At the PBEsol level, Au on the Nb site (Au_{Nb}) in Nb3Te4 (space group P63/m, No. 176) (16.7% Au) shows an electronic density of states near the Fermi level (within about 0.4 eV) of 0.495 states/eV per atom. According to PBEsol, Pd on the Rh site (Pd_{Rh}) in GaHfRh2 (space group P4/mmm, No. 123) (1 in 16) has an electronic density of states near the Fermi level (within about 0.4 eV) of 0.529 states/eV per atom.